DFT results

formula  case  functional  remark  result
gas-phase dissociative ionization e⁻ + ZnEt(NCO) → ZnEt + NCO⁺ + 2 e⁻  -  PBE0-D3(BJ)//ωB97X-D3(BJ)  not checked against measurements  thermochemical threshold E_th(0 K) 16.19 eV
β-Si3N4(0001) with no adsorbed species  band of the antisymmetric deformation of CH3 bonded to N (mixed with the scissor of CH2 bonded to C and N; antisymmetric deformation of CH3 bonded to C; the higher in wavenumber of 2 such; 7 modes per cell) at the reacting site after the step Hf(NEtMe)4 → Hf(NEtMe)3* + NEtMe*, 1.5 nm² cell  rev-vdW-DF2  not checked against measurements; the product may have lower forms  surface-normal component of the infrared intensity per cell 20 km/mol